Calculated properties

- L12 Pt3Fe [Pm-3m], (111) surface, 8.9 Å film: r²SCAN (remark: not the ground state) theoretical energy gap 0.00 eV